DFT (LDA) run on NiCoV2Si2 (#187), SL with (m, n) = (1, 1) finished: DOS within ~0.4 eV of E_F = 1.009 states/eV per atom
hybrid DFT (HSE06) run on CoMoTi2 (#123) finished: DOS within ~0.4 eV of E_F = 0.630 states/eV per atom, spin polarisation near the Fermi level = -1.40 %, largest atomic spin magnetic moment = 1.538 μB
DFT (r2SCAN) run on Cu2SnIn (#164), SL with (m, n) = (4, 4) finished: mass per unit volume = 8.088 g/cm3, mean nearest-neighbor separation = 2.597 Å, lattice parameter a = 4.121 Å, unit cell dimension c = 20.14 Å, average distance from Sn to its 6 nearest neighbors = 2.691 Å, average distance from In to its 6 nearest neighbors = 2.692 Å
GFN1-xTB (tight binding) run on wurtzite GeC finished: G_H = 109.2 GPa, E_VRH = 266.8 GPa, C11 = 317.4 GPa, C12 = 93.35 GPa, C13 = 61.89 GPa, C33 = 370.9 GPa
PET-OMat-S (machine-learned potential) run on AgAu2RhMg4 (#166) finished: ΔE_f = -0.49 eV atom⁻¹
PET-OMat-S (machine-learned potential) run on ordered NiZr0.5Ti0.5 (#6), SL with (m, n) = (1, 1) finished: ΔE_f = -0.40 eV atom⁻¹
LAK run on NiRh4 (#139) finished: DOS within ~0.4 eV of E_F = 1.399 states/eV per atom
vdW-DF3-opt1 run on NbSeS (#160), SL with (m, n) = (1, 1) finished: DOS within ~0.4 eV of E_F = 0.721 states/eV per atom